1. Y₃Cu₃AlIn₂ [#38], Amm2-ordered, unlike-pair fraction 33%: BEEF-vdW (remark: doubtful: it includes the strain energy of another functional's geometry) energy difference ΔE with respect to the Amm2 arrangement having 67% dissimilar-atom pairs 3.007 meV per atom
2. Ba₂Mg₄CoPt [#38], Amm2-ordered, unlike-pair fraction 44%: MACE-MPA-0 (machine-learned potential) energy difference ΔE with respect to the Amm2 arrangement having 67% dissimilar-atom pairs 2.611 meV per atom